DFT results

Crystal & Space group & System & Functional & Remark & Equilibrium activation energy of diffusion by Ta vacancies, from its most stable site (Ta-rich) [eV] & Equilibrium activation energy of diffusion by Ta vacancies, from its most stable site (N-rich) [eV] \\
\hline
NTa2 & P-31m, No. 162 & Cr dissolved, rich limits from the elemental reference phases or the onset of spontaneous vacancy formation, neglecting secondary compound phases & PBEsol on r2SCAN geometries & the same calculation in r2SCAN missed its lab check & 5.57 & 3.99 \\
NTa & P-62m, No. 189 & Ru dissolved, rich limits from the elemental reference phases or the onset of spontaneous vacancy formation, neglecting secondary compound phases & r²SCAN & this method missed its lab check; may not be converged with the cell's size; this route is in doubt & 6.31 & 3.61 \\